DFT results

HSE12 run on ordered Sn0.6Ge0.1Si0.3 [R3m, no. 160] (remark: doubtful: the k-mesh, or the interpolation on it, may be too coarse) finished: density of states within about 0.2 eV of the Fermi energy = 0.037 states/eV per atom
mBEEF run on InCoMn2 [F-43m, no. 216] (remark: not the ground state) finished: density of states within about 0.2 eV of the Fermi energy = 0.926 states/eV per atom, average electron speed at the Fermi level = 2.740 10⁵ m/s, spin polarisation in the vicinity of the Fermi level = -56.80 %, largest atomic spin magnetic moment = 3.767 μB